{"compound": "calcite-type InBO3", "space_group": "R-3c", "system": "carriers: electrons", "method": "HSE06", "remark": "or more", "smallest HSE06 direct gap between the first and second conduction bands near the band edge [eV]": 3}
{"compound": "ZnSO4", "space_group": "I-4", "method": "HSE06", "remark": "or more", "smallest HSE06 direct gap between the first and second conduction bands near the band edge [eV]": 3}
{"compound": "Mg3ZnO4", "space_group": "P63/mmc", "method": "HSE06", "remark": "or more", "smallest HSE06 direct gap between the first and second conduction bands near the band edge [eV]": 3}
{"compound": "Mg2ZnO3", "space_group": "Immm", "method": "HSE06", "remark": "or more", "smallest HSE06 direct gap between the first and second conduction bands near the band edge [eV]": 3, "min[E_CB2(k) − E_CB1(k)] for k near the CBM (HSE06, up to 5 eV) [eV]": 5.00}
{"compound": "TeO3", "space_group": "R-3c", "method": "HSE06", "remark": "or more", "smallest HSE06 direct gap between the first and second conduction bands near the band edge [eV]": 3}